| formula | space group | system | method | remark | result |
|---|---|---|---|---|---|
| LuVNO | P4/mmm | neutral O vacancy defect (Va(O)), 32-atom cell | PBEsol+DMFT | - | largest local d moment surviving at long times in the paramagnet 2.835 μ_B; max. instantaneous d moment 2.975 μ_B |
| TiTaFeCo | F-43m | neutral Ta-on-Co antisite, 32-atom cell | PBEsol+DMFT | - | largest local d moment surviving at long times in the paramagnet 0.822 μ_B; max. instantaneous d moment 1.763 μ_B |
| NiPSe3 | C2/m | - | PBEsol+DMFT | not the ground state | largest local d moment surviving at long times in the paramagnet 1.777 μ_B; max. instantaneous d moment 1.851 μ_B |
| Cu2C3S3 | P-1 | Ru atom occupying a Cu lattice site (RuCu) (site 2 of 3), 25% Ru | PBEsol+DMFT | - | largest local d moment surviving at long times in the paramagnet 0.354 μ_B; max. instantaneous d moment 1.520 μ_B |
| LaCuW2O8 | P-1 | N atom occupying an O lattice site (NO) (site 7 of 8), 1 in 16 | PBEsol+DMFT | - | largest local d moment surviving at long times in the paramagnet 0.948 μ_B; max. instantaneous d moment 0.997 μ_B |
| ZrWCoSi2 | I-4m2 | - | PBEsol+DMFT | - | largest local d moment surviving at long times in the paramagnet 0.619 μ_B; max. instantaneous d moment 1.521 μ_B |
| L12 Ni3Si | - | Re atom occupying a Si lattice site (ReSi), 25% Re | PBEsol+DMFT | - | largest local d moment surviving at long times in the paramagnet 0.052 μ_B; max. instantaneous d moment 1.013 μ_B |
| Zr3Ti3CoSe2 | P31m | - | PBEsol+DMFT | - | largest local d moment surviving at long times in the paramagnet 0.145 μ_B; max. instantaneous d moment 1.625 μ_B |
| CuTl2PbN6O12 | Fmmm | - | PBEsol+DMFT | - | largest local d moment surviving at long times in the paramagnet 0.761 μ_B; max. instantaneous d moment 0.907 μ_B |
| V3Ag2SbS6 | P-62m | - | PBEsol+DMFT | - | largest local d moment surviving at long times in the paramagnet 0.279 μ_B; max. instantaneous d moment 1.821 μ_B |
| WMo2Al8 | C2/m | (100) surface, 13.5 Å film | PBEsol+DMFT | - | largest local d moment surviving at long times in the paramagnet 0.516 μ_B; max. instantaneous d moment 1.801 μ_B; quasiparticle mass enhancement 1.222 |
| A15 V3Au | - | Hf atom occupying a vanadium lattice site (Hf(V)), 1 in 24 | PBEsol+DMFT | - | largest local d moment surviving at long times in the paramagnet 0.571 μ_B; max. instantaneous d moment 1.997 μ_B |
| FeCo4Al3 | P4/mmm | - | PBEsol+DMFT | - | largest local d moment surviving at long times in the paramagnet 2.514 μ_B; max. instantaneous d moment 2.741 μ_B |
| TiNbFe4 | P-3m1 | - | PBEsol+DMFT | - | largest local d moment surviving at long times in the paramagnet 0.485 μ_B; max. instantaneous d moment 1.850 μ_B; quasiparticle mass enhancement 1.571 |
| Y2Fe2CSn2 | C2/m | (010) surface, 4.1 Å film | PBEsol+DMFT | - | largest local d moment surviving at long times in the paramagnet 0.544 μ_B; max. instantaneous d moment 1.848 μ_B; quasiparticle mass enhancement 1.484 |
| KCrO2 | P63/mmc | neutral Cr vacancy, 32-atom cell | PBEsol+DMFT | not the ground state | largest local d moment surviving at long times in the paramagnet 2.945 μ_B; max. instantaneous d moment 3.086 μ_B |
| MnFe2Ga | Fm-3m | (110) surface, 4.0 Å film | PBEsol+DMFT | not the ground state | largest local d moment surviving at long times in the paramagnet 1.774 μ_B; max. instantaneous d moment 2.637 μ_B; quasiparticle mass enhancement 3.274 |
| sphalerite ZnTe | - | Nb atom occupying a Zn lattice site (NbZn), 1 in 16 | PBEsol+DMFT | - | largest local d moment surviving at long times in the paramagnet 2.630 μ_B; max. instantaneous d moment 2.872 μ_B |
| CuInO3 | R3m | F atom occupying an O lattice site (FO) (site 3 of 3), 1 in 21 | PBEsol+DMFT | - | largest local d moment surviving at long times in the paramagnet 0.778 μ_B; max. instantaneous d moment 1.038 μ_B |
| Pt7Pd2 | P-31m | (0001) surface, 6.8 Å film | PBEsol+DMFT | - | largest local d moment surviving at long times in the paramagnet 0.165 μ_B; max. instantaneous d moment 0.779 μ_B; quasiparticle mass enhancement 1.067 |
| NiZrGeAs | P4/nmm | (100) surface, 5.6 Å film | PBEsol+DMFT | - | largest local d moment surviving at long times in the paramagnet 0.096 μ_B; max. instantaneous d moment 1.020 μ_B; quasiparticle mass enhancement 1.127 |
| Fe5Si3 | Im-3m | Mn atom occupying a Fe lattice site (MnFe) (next to 8 Fe), 5% Mn | PBEsol+DMFT | - | largest local d moment surviving at long times in the paramagnet 2.573 μ_B; max. instantaneous d moment 2.940 μ_B |
| NbCr2Se6 | C2/m | - | PBEsol+DMFT | - | largest local d moment surviving at long times in the paramagnet 2.912 μ_B; max. instantaneous d moment 3.209 μ_B |
| HfCo5 | F-43m | Rh atom occupying a Co lattice site (RhCo) (16-fold site), 1 in 20 | PBEsol+DMFT | - | largest local d moment surviving at long times in the paramagnet 1.383 μ_B; max. instantaneous d moment 1.782 μ_B |